compound, space group, method, directionally averaged hole effective mass (harmonic mean) [mₑ]
CuO3Y, Pbcm, r²SCAN+rVV10, 1.248
AsCd2GeP3Sn, P1, r²SCAN+rVV10, 0.143